Task: estimate the transition-state theory on rev-vdW-DF2//r²SCAN+rVV10 result for the reaction Ru(EtCp)2 → Ru(EtCp)* + EtCp* (Ru(EtCp)2 = bis(ethylcyclopentadienyl)ruthenium) at a full inhibitor layer of butanal (bound by butanal → C4H7O* + ½ H2; 6.1 per nm²), less one molecule per cell, on bare Co(0001) (1.47 nm² cell, gas at 10 Pa) (remark: not checked against measurements; from a constrained structure, not a true saddle; the inhibitors move aside, over an unknown barrier; the reference layer relaxed to a lower form; with estimated vibrations).
Answer: log k (base 10, k in s⁻¹) for the surface reaction from the adsorbed state at 250 °C -56.6